formula; symmetry; method; computed bandgap [eV]
Li3NbSe3Te; R3m; MGGAC; 2.6
Nb-Ti compound NbTi; Cmmm, No. 65; r2SCAN+rVV10; 0.0